Calculated properties

Task: estimate the ωB97X-D3(BJ) result for the TS of the ligand exchange MoOF4(g) + BCl3(g) → MoOClF3(g) + BCl2F(g) (reaction step 2 of 2 on the singlet potential energy surface).
Answer: distance between the Mo and F atoms whose bond is broken in the reaction 2.33 Å, Mo-F Mayer bond order (bond broken by the reaction) 0.20, distance between the B and Cl atoms whose bond is broken in the reaction 2.42 Å, B-Cl Mayer bond order (bond broken by the reaction) 0.32, separation of the molybdenum and chlorine atoms between which the reaction forms a bond 2.43 Å and Mayer bond index of the Mo-Cl bond that the reaction creates 0.81

Q: What does ωB97X-V give for the activated complex of the gas-phase reaction in which SiH2Cl2 silylates MoOF4 to yield MoO(SiHCl2)F3 and HF (on the singlet potential energy surface)?
A: The interatomic distance R(Mo-F) of the cleaving bond is 2.13 Å, the Mayer bond order of the breaking Mo–F bond is 0.40, the interatomic distance R(H-Si) of the cleaving bond is 1.81 Å, the Mayer bond order of the breaking H–Si bond is 0.32, the Mo-Si distance (forming bond) is 2.88 Å and the Mayer bond order of the incipient Mo···Si bond is 0.56.